First-principles data

[PET-OMAD-S (machine-learned potential)] CaIrGaMg in R3m: bulk modulus = 46 GPa
[HSE] Ba2Ag in I4/mcm: bulk modulus = 14 GPa